Calculated properties

rev-vdW-DF2 run on reaction Hf(CH3)Cp2* → Hf(CH3)(Cp)* + (Cp)* on Si-terminated HfSi(210) (axes b < c < a) (remark: this method missed its lab check) finished: energy barrier for the surface reaction from the adsorbed initial state = 0.30 eV